Ge in Fd-3m, cubic, intrinsic SF on (111), short supercell by r²SCAN (remark: this method missed its lab check on alloys) -> fault energy 78.0 mJ/m²
adsorbate-free Ru(0001), Hf atom (in C11H13Hf; bonded to H and 11 C, and to 2 Ru of the surface) of reacted HfCp2Me2 (split into C11H13Hf (on Ru) and CH3 (on Ru)), surface coverage 0.99 nm⁻² by r²SCAN+rVV10 (remark: other products may be lower) -> bond length Hf-H 2.20 Å, shortest bond length Hf-C 2.51 Å, longest bond length Hf-C 2.66 Å, shortest bond length Hf-Ru (to the surface) 2.72 Å, longest bond length Hf-Ru (to the surface) 2.81 Å, height above the adsorbate-free surface's top heavy atom 2.4 Å